Calculated properties

compound	symmetry	case	theory	remark	result
MgF2(110) slab	-	reaction Mg* + 2 F* + 2 CH3CN(g) → Mg vacancy + MgF2(CH3CN)2(g) at a top Mg atom (originally bonded to 5 F), surface unit cell of 1.58 nm²	rev-vdW-DF2//r²SCAN+rVV10	not checked against measurements	overall reaction energy per atom removed 3.77 eV
the reaction WCl6* + H* → WCl5* + HCl* on W(110)	-	-	rev-vdW-DF2	this method puts whole depositions too far uphill	ΔE_rxn (species adsorbed separately) -1.59 eV
hafnium diboride	#191	AlB2 structure, under uniaxial tensile stress along [10-10]	r²SCAN	-	elastic strain energy per atom under a tensile strain of 1% 1.8 meV/atom; elastic strain energy per atom under a tensile strain of 2.5% 10.7 meV/atom; elastic strain energy per atom under a tensile strain of 5% 40.1 meV/atom; elastic strain energy per atom under a tensile strain of 7.5% 82.7 meV/atom; elastic strain energy per atom under a tensile strain of 10% 132.9 meV/atom; elastic strain energy per atom under a tensile strain of 11.3% 160.4 meV/atom
a-Si3N4 with F and NH (rearranged structure)	-	one impact of a neutral 25 eV He atom, incident along the surface normal, aim point 0.1 Å from the topmost Si, trajectory 0.69 Å from F (0.6 Å above the top) and 0.10 Å from Si (0.8 Å below the top), T = 0 K	r²SCAN molecular dynamics	one trajectory, not a mean; a learned potential made the glass	kinetic energy of the remaining atoms at the end of the simulation (253 fs) 4.63 eV; final ΔE_pot (t = 253 fs) 5.83 eV; heat carried away to the surrounding material via damping during the entire 253 fs simulation 3.89 eV
gas-phase abstraction Rh(EtCp)(CO)2 + H → Rh(cyclo[C(CH2CH2)CHCHCHCH])(CO)2 + H2	-	-	PW6B95-D3(BJ)//ωB97X-D3(BJ)	the same calculation in ωB97M-V missed its lab check on transition metals' reaction enthalpies	reaction enthalpy ΔHr (298 K) -10.3 kJ mol⁻¹
clean β-Ga2O3 (010) surface	-	ordered monolayer of the thiol C6H6S (R-SH → RS* + H*, R = phenyl, H* on a surface anion), packing density 2.91 molecules/nm², 2 per supercell	BEEF-vdW on rev-vdW-DF2 geometries	not checked against measurements; the uncoated surface has a lower, rebuilt form	SAM formation energy per molecule vs the unfunctionalized surface and gas-phase precursor (negative if exothermic) -2.07 eV
PtCl2(CO)2 + Ga(CH3)3 → Pt(CH3)Cl(CO)2 + Ga(CH3)2Cl TS (ligand exchange, gas phase)	-	reaction path with spin multiplicity 1	ωB97X-D3(BJ)	-	Pt-Cl distance (breaking bond) 2.47 angstrom; Pt-Cl Mayer bond order (breaking bond) 0.49; Ga-C distance (breaking bond) 2.14 angstrom; Ga-C Mayer bond order (breaking bond) 0.67; incipient Pt–C bond distance 2.49 angstrom; Mayer bond order (MBO) of the Pt–C bond being formed 0.27
a single Os adatom on Au(100)	-	-	transition-state theory on PBEsol with r²SCAN+rVV10's prefactor	the same calculation in r2SCAN+rVV10 missed its lab check on barriers; the adatom is metastable, as it's lower once it enters or rearranges the surface; the prefactor is assumed, and may be tenfold off; only a scale, as the barrier is under 3 kT	adatom-surface atom exchange rate per path at 250 °C 2.5e+11 s⁻¹; adatom-surface atom exchange rate per path at 400 °C 4.5e+11 s⁻¹
polar orthorhombic (Pca21) ZrO2 with Ba on 6.25% of the cation sites and compensating vacancies on 3.12% of the O sites	-	(001) film, -2% biaxial strain, one Zr30Ba2O62 SQS, lowest-barrier unconstrained switching path found, 32 f.u.	LDA	not checked against measurements; the path passes a structure below both polar states	energy barrier to polarisation reversal, ΔEb 11.1 meV per formula unit
Cu(P(CH3)3)(acac) adsorbed on Al-terminated θ-CuAl2(001) precovered with 10.9 Al per nm²	-	1.83 nm² cell, acac: acetylacetonate	rev-vdW-DF2	the surface itself rearranges; an adsorbed state may be short-lived; it may split as it lands	q_ads (Bader) -2.20 e; work function change upon adsorption, ΔΦ -0.76 eV; highest unscaled harmonic adsorbate frequency ω_max 3046 cm⁻¹
α-cristobalite SiO2 (101) with silanol number αOH = 4.9 nm⁻² (single silanols)	-	C atom (in C6H16HfN2O; bonded to 3 H and C; one of 2 alike) of the adsorbed product of the step O-Hf(NEtMe)3* + O → O-HfO(NEtMe)2* + NEtMe (earlier: Hf(NEtMe)4 binds at O-H and loses NEtMe as HNEtMe), adsorbate coverage of 0.61 per nm²	r²SCAN on r²SCAN+rVV10 geometries	the product may have lower forms	net Bader charge of the carbon atom in the ground state 0.03 e; final-state partial charge on C from Bader analysis, including the charge of the core hole -1.09 e; gain in QTAIM electron population of the adsorbate due to the core hole (exaggerates the charge transfer) 0.08
(0001) face of wurtzite-structure ZnO after hydroxylation, carrying 5.6 OH bridges per nm²	-	surface O atom (bonded to 2 H and Zn; donating 2 H bonds to F; 0.6 Å above the adsorbate-free surface's top heavy atom) beside reacted NF3 (split into NO (with O from the slab, on O) and 3 × F (on Zn)), adsorbate coverage of 0.92 per nm²	r²SCAN ΔSCF on r²SCAN+rVV10 geometries	its lab check passed, but had no case like this; the slab has an unscreened polarization field; other products may be lower	final-state (screening) contribution to the O 1s binding energy shift from the substrate line 2.01 eV
hexagonal La2O3	P-3m1	Sb on La's site, net spin 1 μB at charge -1 and 0 μB at charge -2, in a metastable form at charge -1	DD-r²SCAN	one charge is never the lowest (negative U)	mass-weighted atomic displacement between the relaxed -1 and -2 charge states 3.73 amu^½ Å; max. atomic displacement, -1/-2 0.25 angstrom
amorphous In-Zn oxide (In:Zn = 1:2)	-	In atom (bonded to 6 O; 3.76 Å from the defect) at an O vacancy holding two H (charge +2; as one H on metal and a hydroxyl; the missing O was bonded to 1 In and 3 Zn; nearest metals Zn at 1.9 Å, Zn at 2.0 Å, In at 2.2 Å, Zn at 2.2 Å and Zn at 2.8 Å)	r²SCAN	such values missed their lab check, which had only other elements; a learned potential made the glass; the sign means little, as η is near 1	¹¹⁵In C_Q -149 MHz; quadrupole asymmetry parameter η 0.97
SiGe (F-43m) with V replacing 1.56% of the Ge atoms (3.7×10²⁰ cm⁻³)	-	ordered alloy phase, periodic dopants in the neutral charge state, undoped r2SCAN lattice vectors, spin-orbit effects omitted	TASK on r²SCAN geometries	not checked against measurements	M_tot per dopant 2.58 μ_B; on-site magnetic moment of vanadium 2.27 μ_B; contribution of V's neighbours to the magnetic moment -0.20 μ_B
dissociation of adsorbed Ti(CH3)Cl3 into adsorbed TiCl3 and CH3 on the Si-terminated (111) surface of C54 TiSi2 carrying 17.6 Ti atoms per nm²	-	1.36 nm² surface supercell	harmonic transition-state theory on optB88-vdW//rev-vdW-DF2	the same calculation in rev-vdW-DF2 missed its lab check on clean surfaces' barriers; the program warned about an electronic state; it may split as it lands; may be too fast, as any rise to the separated fragments isn't counted	base-10 logarithm of the forward reaction rate constant in s⁻¹ at 200 °C 5.7; base-10 logarithm of the forward reaction rate constant in s⁻¹ at 300 °C 7.0; base-10 logarithm of the forward reaction rate constant in s⁻¹ at 400 °C 8.0
gas-phase dissociation AuMe(PMe3) → Au(PMe3) + CH3	-	-	CCSD(T)//ωB97X-D3(BJ)	not checked against measurements	0 K bond dissociation energy 3.25 eV
hafnium oxide	#29	substitutional Ti impurity at the Hf site complexed with H in an interstitial position, global-minimum configuration found for each charge state	HSE06	the supercell may bias an open shell's anisotropy; not checked against measurements	lowest eigenvalue of the elastic dipole tensor in charge state 0 (positive for lattice expansion) -3.2 eV; P2 (q = 0), elastic dipole tensor eigenvalue with P1 ≤ P2 ≤ P3 (positive for expansion) -0.1 eV; elastic dipole tensor, max. principal value (q = 0, > 0 for expansion) 2.3 eV
interstitially incorporated Ge close to where the HfO2/SiO2 stack meets a strained Si0.75Ge0.25(001) layer pseudomorphic to Si	-	0.9 Å into the Si0.75Ge0.25 from interface 4, the lower (001) face of Si0.75Ge0.25 against SiO2, bonded to 3 O at charge +2, bonded to 2 Si at charge -1	TASK	one site in one model; its depth differs with its charge; the same calculation in HSE06 missed its lab check	Hubbard U of the defect level, U_eff, with q = +1 as the middle charge state 0.23 eV
O/Mo(110) (2×1), 0.5 ML in threefold hollow sites	-	gain peak (mostly the up-and-down vibration of H bonded to three Mo) in the infrared difference spectrum (after less before, reacting groups only, field normal to the surface, 20 cm-1 line width) of the step H2O → OH* + H* (H2O dissociates at a bond to H), 1.1 nm² supercell	r²SCAN+rVV10	not checked against measurements; the product may have lower forms	infrared intensity per cell of a single line as high as the gain peak 2.4 km/mol
O vacancy with added H near the interface of amorphous Al2O3 on β-Ga2O3(-201)	-	z = 3.1 Å into amorphous Al2O3, with z = 0 at interface 1	HSE06	one site in one model; a lower structure may be missing; the passivant doesn't stay bonded at the defect; includes a wider rearrangement of the stack; its depth differs with its charge; not checked against measurements	passivation reaction energy (negative if exothermic) exchanging atoms with H2 molecules (Fermi level at mid-gap of β-Ga2O3) -0.98 eV
gaseous SnMeBr3	-	name: tribromo(methyl)tin	binary-encounter-Bethe (BEB) theory on G0W0 levels//ωB97X-D3(BJ)	not checked against measurements	total ionization cross section at an incident electron energy of 12 eV 0.866 Å²; total ionization cross section at an incident electron energy of 15 eV 4.06 Å²; total ionization cross section at an incident electron energy of 20 eV 9.13 Å²; total ionization cross section at an incident electron energy of 30 eV 15.3 Å²; total ionization cross section at an incident electron energy of 50 eV 19.3 Å²; total ionization cross section at an incident electron energy of 70 eV 19.4 Å²
amorphous InGaZnO4 (cooled at 270 K/ps)	-	O atom (neighbours Ga at 1.83 Å (which has 4 O), Zn at 1.93 Å (4 O), In at 2.14 Å (4 O); 2.96 Å from the defect) at an O vacancy holding one H (charge 0; as H on metal; the missing O was bonded to 2 In and 2 Zn; nearest metals Zn at 1.7 Å, Zn at 1.8 Å, Ga at 2.7 Å, In at 2.7 Å and Ga at 3.3 Å)	HSE06 on r²SCAN geometries	a learned potential made the glass; it may ionize in a larger cell; this form is never the stable one in HSE06	s-channel spin population in the atom's projector augmented-wave sphere 0.015 electrons; p-orbital spin population in the atom's PAW sphere 0.094 electrons
InAl3As4	#215	substitutional Nb impurity at the Al site, alloy with an ordered atomic arrangement	r²SCAN with HSE06 band edges	less sure for a partly filled d or f shell	(+/0) CTL above the VBM 0.81 eV; (+/0) CTL below the CBM 1.34 eV